First-principles data

compound	space group	system	method	remark	result
AlMoO3	C2/c	-	Boltzmann equation in r2SCAN+U	without scattering by spins	r2SCAN+U Boltzmann-transport phonon thermal conductivity anisotropy factor (highest/lowest direction) at T = 300 K 1.17; lowest directional κL at 300 K (r2SCAN+U, phonon BTE) 20.60 W/m-K; r2SCAN+U direction-averaged lattice thermal conductivity κL at 300 K 21.75 W/m-K
TlMgSbO4·6H2O	Pmn21	-	r2SCAN+rVV10	-	density ρ 3.45 g/cc; energy above the lowest-energy combination of other phases 51 meV/atom; E_coh 3.80 eV per atom
Y2NiZn	P21/m	-	r2SCAN, from the optical spectrum	-	intraband plasma frequency 3.05 eV
H3O2	C2/c	-	HSE06 hybrid DFT	-	computed minimum vertical gap between the valence and conduction bands 6.49 eV
ThZnGe2	I4/mmm	-	r2SCAN+rVV10	-	shear modulus 61 GPa; modulus of elasticity in tension 152 GPa
BiZn2VO6	P-1	-	r2SCANh	-	net magnetization 0.00 μ_B/atom
La2ZnNiO6	R-3	-	r2SCAN+U	without LO-TO splitting	highest optical phonon frequency at Γ 659 1/cm
Ba3Zn2Sb4	C2/m	-	r2SCAN meta-GGA	-	incompressibility 35 GPa
CaHfN2	R-3m	-	Boltzmann equation in the hybrid HSE06	-	wave-like tunneling fraction of κL at 300 K from the Boltzmann transport equation with HSE06 1.33 %; anisotropy factor κ_lat(max)/κ_lat(min) at T = 300 K from the BTE with the HSE06 hybrid functional 1.69; smallest principal value of the HSE06 BTE lattice thermal conductivity tensor at 300 K 10.45 W/m-K; average fractional linewidth Γ/ω at T = 300 K from the HSE06 phonon BTE 2.03 %; HSE06 lattice thermal conductivity κ_lat at 300 K, averaged over x, y and z 15.2 W/m-K
BaZn2(BO3)2	P212121	wavelength: 213, thickness: 1000, diameter: 30, bias: 2, gap: G0W0, bands: semilocal	a photodiode's simulation (drift-diffusion, with G0W0's gap and AMSET on r2SCAN's bands)	for evenly absorbed light, since the calculation absorbs none	PD bandwidth 0.058 GHz; photocurrent density at saturation 29.1 A/cm²
MnFeAl	P63/mmc	(10-12) slab	r2SCAN meta-GGA	-	work function φ 4.28 eV
CuMn2O6	P-31m	(2-1-12) slab	r2SCAN meta-GGA	-	surface energy σ 0.99 J/m2